crystal	method	ΔE vs. initial structure [eV]
Si: silicon with 2 Al and 1 P added, and 4 Si removed, in charge state −2, structure 98c5f7	PBEsol	-0.12